Q: What does r2SCAN+rVV10 on rescaled r2SCAN geometries give for interstitial N in TiSi2 in Cmcm (under 1 bar of N2, if no compound forms) (remark: not checked against measurements)?
A: The log10 of the equilibrium concentration of dissolved N in atoms per host atom at 100 °C is -19.0, the log10 of the equilibrium concentration of dissolved N in atoms per host atom at 400 °C is -12.8 and the log10 of the equilibrium concentration of dissolved N in atoms per host atom at 800 °C is -9.9.